DFT results

Crystal & Symmetry & Case & Theory & Remark & Result \\
\hline
monoclinic HfO₂ & P2₁/c & Mg substitutional on Hf neighboring an interstitial Li atom & r2SCAN & - & E_bind for (Mg_Hf-Liᵢ)⁻¹ formed from Mg_Hf⁻² + Liᵢ⁺¹ (positive = bound) 1.22 eV \\
HfZrO4 & Pc & Sr on Hf's site next to W on Hf's site, an ordered alloy & HSE06 & - & E_bind for Fermi energy at mid-gap (positive = bound) 0.89 eV; E_bind for neutral defects (positive = bound) 5.01 eV \\
Ge-I & - & In at a substitutional site neighboring an interstitial Li atom & HSE06 & - & E_bind for (In_Ge-Liᵢ)⁰ formed from In_Ge⁻¹ + Liᵢ⁺¹ (positive = bound) 0.38 eV \\
α-quartz SiO2 & P3221 & Ge on Si's site next to Ge on Si's site & HSE06 & Ge_Si–Ge_Si(-2) has rearranged away from the named sites; some electrons of Ge_Si–Ge_Si(-2) may be the host's own; the host may rearrange around Ge_Si–Ge_Si(-2) & E_bind for (Ge_Si-Ge_Si)⁻² formed from Ge_Si⁻¹ + Ge_Si⁻¹ (positive = bound) 0.39 eV \\
BN & F-43m & C on B's site next to interstitial H & r2SCAN & - & E_bind for (C_B-Hᵢ)⁺² formed from C_B⁺¹ + Hᵢ⁺¹ (positive = bound) -0.66 eV; E_bind for (C_B-Hᵢ)⁺¹ formed from C_B⁺¹ + Hᵢ⁰ (positive = bound) 1.76 eV; E_bind for (C_B-Hᵢ)⁰ formed from C_B⁺¹ + Hᵢ⁻¹ (positive = bound) 3.09 eV; E_bind for (C_B-Hᵢ)⁻² formed from C_B⁻¹ + Hᵢ⁻¹ (positive = bound) 2.20 eV \\
InGaZnO₄ & P2/m & Sn substitutional on In neighboring a Zn antisite on the Ga site, ordered alloy phase & r2SCAN & - & E_bind for (Sn_In-Zn_Ga)⁺¹ formed from Sn_In⁺¹ + Zn_Ga⁰ (positive = bound) 0.06 eV; E_bind for (Sn_In-Zn_Ga)⁰ formed from Sn_In⁺¹ + Zn_Ga⁻¹ (positive = bound) 0.33 eV \\
wurtzite GaN & - & Sn substitutional on Ga neighboring a Sn substitutional on Ga & r2SCAN & - & E_bind for (Sn_Ga-Sn_Ga)⁺² formed from Sn_Ga⁺¹ + Sn_Ga⁺¹ (positive = bound) -0.50 eV \\
diamond cubic Si & - & Sn at a substitutional site neighboring an interstitial Ni atom & HSE06 & Sn_Si–Ni_i(0) is lower with its parts further apart & E_bind for Fermi energy at mid-gap (positive = bound) -0.11 eV; E_bind for Fermi energy at the conduction band edge (positive = bound) -0.11 eV; E_bind for neutral defects (positive = bound) -0.11 eV \\
zircon-type HfSiO₄ & - & Si antisite on the Hf site neighboring a Si antisite on the Hf site & PBE0 & some electrons of Si_Hf–Si_Hf(-4) may be the host's own; Si_Hf–Si_Hf(-4) may not be converged & E_bind for (Si_Hf-Si_Hf)⁻⁴ formed from Si_Hf⁻² + Si_Hf⁻² (positive = bound) 0.56 eV \\
c-In₂O₃ & - & Si substitutional on In neighboring interstitial O & r2SCAN & - & E_bind for (Si_In-Oᵢ)⁺³ formed from Si_In⁺¹ + Oᵢ⁺² (positive = bound) 0.18 eV; E_bind for (Si_In-Oᵢ)⁺² formed from Si_In⁺¹ + Oᵢ⁺¹ (positive = bound) 0.54 eV; E_bind for (Si_In-Oᵢ)⁺¹ formed from Si_In⁺¹ + Oᵢ⁰ (positive = bound) 0.86 eV; E_bind for (Si_In-Oᵢ)⁻¹ formed from Si_In⁺¹ + Oᵢ⁻² (positive = bound) 1.23 eV \\
wurtzite AlN & - & Ge substitutional on Al neighboring an Y substitutional on Al & HSE06 & the host may rearrange around Ge_Al–Y_Al(-1) & E_bind for (Ge_Al-Y_Al)⁻¹ formed from Ge_Al⁻¹ + Y_Al⁰ (positive = bound) 0.37 eV \\
zinc-blende ZnS & - & Ag substitutional on Zn neighboring an Al substitutional on Zn & r2SCAN & - & E_bind for (Ag_Zn-Al_Zn)⁺¹ formed from Ag_Zn⁰ + Al_Zn⁺¹ (positive = bound) 0.16 eV; E_bind for (Ag_Zn-Al_Zn)⁰ formed from Ag_Zn⁻¹ + Al_Zn⁺¹ (positive = bound) 0.49 eV \\
monoclinic Ga₂O₃ & - & Ca substitutional on Ga neighboring a N substitutional on O & r2SCAN & - & E_bind for (Ca_Ga-N_O)⁺³ formed from Ca_Ga⁻¹ + N_O⁺⁴ (positive = bound) 1.59 eV; E_bind for (Ca_Ga-N_O)⁻¹ formed from Ca_Ga⁻¹ + N_O⁰ (positive = bound) -0.52 eV; E_bind for (Ca_Ga-N_O)⁻² formed from Ca_Ga⁻¹ + N_O⁻¹ (positive = bound) -0.96 eV \\
rhombohedral perovskite LaAlO₃ & - & Sr substitutional on La neighboring a vacant Al site & PBE0 & the host may rearrange around Sr_La–v_Al(0); the host may rearrange around v_Al(+1) & E_bind for (Sr_La-Va_Al)⁰ formed from Sr_La⁻¹ + Va_Al⁺¹ (positive = bound) 1.00 eV \\
α-SnO & - & F substitutional on O neighboring a Ga substitutional on Sn & HSE06 & - & E_bind for Fermi energy at the valence band edge (positive = bound) 0.48 eV; E_bind for Fermi energy at mid-gap (positive = bound) 0.45 eV; E_bind for Fermi energy at the conduction band edge (positive = bound) 0.45 eV; E_bind for neutral defects (positive = bound) 0.83 eV \\
zincite (ZnO) & - & Ag substitutional on Zn neighboring an interstitial H atom & HSE06 & - & E_bind for (Ag_Zn-Hᵢ)⁺¹ formed from Ag_Zn⁰ + Hᵢ⁺¹ (positive = bound) 0.64 eV; E_bind for (Ag_Zn-Hᵢ)⁰ formed from Ag_Zn⁻¹ + Hᵢ⁺¹ (positive = bound) 1.19 eV \\